Within GGA-PBE, Sb3AsTa4O16 (P2, No. 3) (remark: doubtful: the cell and its end members may not have kept one structure) is found to have a mixing energy relative to AsTaO4 and SbTaO4 in the Pnna structure of -0.979 meV per atom.